First-principles data

PBE gives Mn2SeTe in P3m1, trigonal (same cell size and shape as Zn2SeTe) (remark: doubtful) a density of states within about 0.2 eV of the Fermi level of 0.534 states/eV per atom and a spin polarisation near the Fermi level of -50.80 %.
LDA gives SnFe3 in P63/mmc, hexagonal (magnetic ordering: ferromagnetic) a density of states within about 0.2 eV of the Fermi level of 0.706 states/eV per atom, a spin polarisation near the Fermi level of -15.63 % and a largest spin moment on one atom of 2.207 μB. Experimentally, SnFe3 (D0_19, P63/mmc) has an ordered moment of 2.27 μB (for Fe, 77 K).
PBEsol gives Ni2Pd3PtFe2 in Amm2, orthorhombic a density of states within about 0.2 eV of the Fermi level of 0.831 states/eV per atom, a spin polarisation near the Fermi level of -60.07 % and a largest spin moment on one atom of 3.110 μB.
PBE gives manganese aluminum boride MAB phase (remark: doubtful) a density of states within about 0.2 eV of the Fermi level of 0.507 states/eV per atom.
r2SCAN gives Ni2Pt in P-3m1, trigonal a density of states within about 0.2 eV of the Fermi level of 1.148 states/eV per atom, a mean Fermi velocity of 3.395 10⁵ m/s, a spin polarisation near the Fermi level of -72.95 % and a largest spin moment on one atom of 0.831 μB.
PBE gives PtCoB in Ima2, orthorhombic (same cell size and shape as CoNiB) a density of states within about 0.2 eV of the Fermi level of 0.661 states/eV per atom.
PBE gives NbTa2TiC4 in P2/m, monoclinic (under uniaxial strain of +1.6% in the [010] direction, other dimensions fixed) a density of states within about 0.2 eV of the Fermi level of 0.336 states/eV per atom, an energy relative to the unstrained cell of 4.966 meV/atom and a uniaxial stress, positive in tension of 8.819 GPa.
LDA predicts that SnV6Sb in Pm-3, cubic ((110) in-plane biaxial strain of +2%) has a density of states within about 0.2 eV of the Fermi level of 1.011 states/eV per atom.
PBE predicts that WMo2 in Fmmm (-1% uniaxial strain along [010]) has a density of states within about 0.2 eV of the Fermi level of 0.585 states/eV per atom, an energy relative to the unstrained cell of 1.541 meV/atom and a uniaxial stress, positive in tension of -3.125 GPa.
PBE predicts that Si4C3Ge in Cm, monoclinic (uniaxial strain ∥ [100]: -1.5%) has a density of states within about 0.2 eV of the Fermi level of 0.132 states/eV per atom, an energy relative to the unstrained cell of 2.592 meV/atom and a uniaxial stress, positive in tension of -4.270 GPa.
rev-vdW-DF2 predicts that CuAlSe2 in Amm2 (+2% biaxial strain in the (001) plane) has a density of states within about 0.2 eV of the Fermi level of 0.223 states/eV per atom, a mean Fermi velocity of 7.938 10⁵ m/s, an energy relative to the unstrained cell of 9.041 meV/atom and a mean in-plane stress, positive in tension of 3.389 GPa.
MS2 gives ReWSe4 in P-6m2, hexagonal (under 2 GPa pressure) a density of states within about 0.2 eV of the Fermi level of 0.499 states/eV per atom and a largest spin moment on one atom of 0.000 μB.
LDA predicts that MnCoPd3Ni3 in P-4m2 (remark: not the ground state) has a density of states within about 0.2 eV of the Fermi level of 1.486 states/eV per atom, a spin polarisation near the Fermi level of -61.12 % and a largest spin moment on one atom of 2.964 μB.
PBEsol gives CoSb2 in Pnnm (-3% biaxial strain in the (010) plane) a density of states within about 0.2 eV of the Fermi level of 0.275 states/eV per atom, an energy relative to the unstrained cell of 30.82 meV/atom and a mean in-plane stress, positive in tension of -8.792 GPa.
PBEsol predicts that Pt3Cd3Sn2 in Pm (+2% uniaxial strain along [001]) has a density of states within about 0.2 eV of the Fermi level of 0.335 states/eV per atom, an energy relative to the unstrained cell of 0.231 meV/atom and a uniaxial stress, positive in tension of 0.422 GPa.
optB86b-vdW gives WAgO3 in Pm-3m, cubic a density of states within about 0.2 eV of the Fermi level of 0.235 states/eV per atom.
PBEsol gives dysprosium oxide (Dy2O3) in P-3m1, trigonal a density of states within about 0.2 eV of the Fermi level of 2.285 states/eV per atom, a spin polarisation near the Fermi level of -100 % and a largest spin moment on one atom of 4.827 μB.
LDA gives Zn5MgAs4 in P-42m, tetragonal (remark: doubtful) a density of states within about 0.2 eV of the Fermi level of 0.184 states/eV per atom.
PBEsol predicts that Fe7Co in P2/m has a density of states within about 0.2 eV of the Fermi level of 0.722 states/eV per atom, a spin polarisation near the Fermi level of 20.04 % and a largest spin moment on one atom of 2.511 μB.
LDA gives NiAg in P3m1, trigonal a density of states within about 0.2 eV of the Fermi level of 1.177 states/eV per atom, a mean Fermi velocity of 2.391 10⁵ m/s, a spin polarisation near the Fermi level of -65.76 % and a largest spin moment on one atom of 0.531 μB.
PBEsol predicts that CuAl2 in P-3m1, trigonal ((11-20) in-plane biaxial strain of +4.5%) has a density of states within about 0.2 eV of the Fermi level of 0.267 states/eV per atom, a mean Fermi velocity of 10.41 10⁵ m/s, an energy relative to the unstrained cell of 31.01 meV/atom and a mean in-plane stress, positive in tension of 7.224 GPa.
r2SCAN gives Mo2WTaN4 in Pmm2, orthorhombic a density of states within about 0.2 eV of the Fermi level of 0.451 states/eV per atom.
LDA predicts that L12 MnNi3 in Pm-3m, cubic has a density of states within about 0.2 eV of the Fermi level of 1.240 states/eV per atom, a mean Fermi velocity of 2.072 10⁵ m/s, a spin polarisation near the Fermi level of 16.24 % and a largest spin moment on one atom of 2.855 μB. When it is measured, the ordered moment is 3.18 μB (Cu3Au type, ordered, for Mn, 298 K, neutron diffraction).
rSCAN predicts that indium antimonide (InSb) in Pmmn, orthorhombic has a density of states within about 0.2 eV of the Fermi level of 0.406 states/eV per atom and a mean Fermi velocity of 11.27 10⁵ m/s.